According to PBE0-D3(BJ)//ωB97X-D3(BJ), gaseous YF (name: yttrium monofluoride) has an adiabatic ionization energy of 6.47 eV. According to B2GP-PLYP-D3(BJ)//ωB97X-D3(BJ), gaseous Re(OH)2 (name: dihydroxorhenium) (remark: not checked against measurements; a ground state's spin is unsure) has an adiabatic ionization energy of 7.48 eV and a vertical electron affinity of 0.51 eV. According to PBE0-D3(BJ)//ωB97X-D3(BJ), gaseous SeH(iPr) (name: hydrido(isopropyl)selenium) (remark: not checked against measurements) has an adiabatic ionization energy of 8.53 eV. According to r²SCAN-D4//ωB97X-D3(BJ), gaseous Al(O2CH)3 (name: tris(formato)aluminium) (remark: not checked against measurements) has an adiabatic ionization energy (the cation is rearranged) of 10.17 eV.